DFT results

compound  space group  case  method  remark  result
HfZrO4  Pc  O vacancy, an ordered alloy  HSE06  -  transition level ε(−/2−) measured from the VBM 5.27 eV; transition level ε(−/2−) measured down from the CBM 0.31 eV
CsTa3O12Se2  P-3m1  H interstitial defect  DD-RSH-CAM  -  transition level ε(+/−) measured from the VBM 5.03 eV; transition level ε(+/−) measured down from the CBM 0.75 eV
BaHfB2O6  R-3c  O vacancy  r²SCAN with HSE06 band edges  further charges may be stable  transition level ε(2+/0) measured from the VBM 3.60 eV; transition level ε(2+/0) measured down from the CBM 3.00 eV; transition level ε(0/−) measured from the VBM 5.37 eV; transition level ε(0/−) measured down from the CBM 1.22 eV; transition level ε(−/2−) measured from the VBM 5.89 eV; transition level ε(−/2−) measured down from the CBM 0.70 eV
wurtz-stannite ZnCu2SiS4  -  S vacancy, site 4b, x/a = 0.24, y/b = 0.83, z/c = 0.87  r²SCAN with HSE06 band edges  further charges may be stable  transition level ε(2+/0) measured from the VBM 0.42 eV; transition level ε(2+/0) measured down from the CBM 2.25 eV; transition level ε(0/−) measured from the VBM 1.54 eV; transition level ε(0/−) measured down from the CBM 1.12 eV; transition level ε(−/2−) measured from the VBM 2.04 eV; transition level ε(−/2−) measured down from the CBM 0.63 eV
okayamalite (Ca2SiB2O7)  -  Si on the B site  HSE06  -  transition level ε(+/−) measured from the VBM 5.51 eV; transition level ε(+/−) measured down from the CBM 2.21 eV; transition level ε(−/3−) measured from the VBM 6.50 eV; transition level ε(−/3−) measured down from the CBM 1.22 eV
Ge4Se3S  P-1  interstitial S  r²SCAN+rVV10 with HSE06 band edges  further charges may be stable  transition level ε(2+/0) measured from the VBM 0.11 eV; transition level ε(2+/0) measured down from the CBM 1.34 eV; transition level ε(0/2−) measured from the VBM 1.00 eV; transition level ε(0/2−) measured down from the CBM 0.46 eV
petedunnite (ZnCaSi2O6)  C2/c  substitutional Co on the Zn site  r²SCAN with HSE06 band edges  further charges may be stable  transition level ε(+/0) measured from the VBM 2.02 eV; transition level ε(+/0) measured down from the CBM 4.15 eV; transition level ε(0/−) measured from the VBM 5.40 eV; transition level ε(0/−) measured down from the CBM 0.78 eV
Ti4Bi2O11  C2/c  H interstitial defect  HSE06  -  transition level ε(+/0) measured from the VBM 3.53 eV; transition level ε(+/0) measured down from the CBM 0.07 eV; transition level ε(0/−) measured from the VBM 3.54 eV; transition level ε(0/−) measured down from the CBM 0.06 eV
3C-SiC  F-43m  Zn on Si's site  r²SCAN with HSE06 band edges  further charges may be stable  transition level ε(−/2−) measured from the VBM 1.57 eV; transition level ε(−/2−) measured down from the CBM 0.66 eV
Al2CuAgSe4  I-42m  Se vacancy  r²SCAN with HSE06 band edges  -  transition level ε(2+/0) measured from the VBM 0.24 eV; transition level ε(2+/0) measured down from the CBM 1.51 eV; transition level ε(0/−) measured from the VBM 1.06 eV; transition level ε(0/−) measured down from the CBM 0.68 eV
antifluorite K2PtCl6  Fm-3m  interstitial H  DD-RSH-CAM  -  transition level ε(+/0) measured from the VBM 2.78 eV; transition level ε(+/0) measured down from the CBM 1.94 eV; transition level ε(0/−) measured from the VBM 3.82 eV; transition level ε(0/−) measured down from the CBM 0.90 eV
CuAu-ordered AlCuS2  -  substitutional Mg on the Cu site  r²SCAN with HSE06 band edges  further charges may be stable  transition level ε(+/−) measured from the VBM 2.66 eV; transition level ε(+/−) measured down from the CBM 0.09 eV
α-CaSiN2  -  H interstitial defect  DD-RSH-CAM  -  transition level ε(+/−) measured from the VBM 3.36 eV; transition level ε(+/−) measured down from the CBM 2.09 eV
3R-MoTe2  -  substitutional Ta on the Mo site  r²SCAN+rVV10 with HSE06 band edges  -  transition level ε(0/−) measured from the VBM 0.08 eV; transition level ε(0/−) measured down from the CBM 1.17 eV
Ac3Si2S8I  C2/c  Si vacancy  r²SCAN+rVV10 with HSE06 band edges  further charges may be stable  transition level ε(4+/2+) measured from the VBM 0.05 eV; transition level ε(4+/2+) measured down from the CBM 3.96 eV; transition level ε(2+/0) measured from the VBM 1.48 eV; transition level ε(2+/0) measured down from the CBM 2.52 eV; transition level ε(0/2−) measured from the VBM 1.86 eV; transition level ε(0/2−) measured down from the CBM 2.15 eV
BeHg2Te3  Cmc2_1  substitutional Al on the Be site  HSE06  -  transition level ε(+/0) measured from the VBM 1.22 eV; transition level ε(+/0) measured down from the CBM 0.00 eV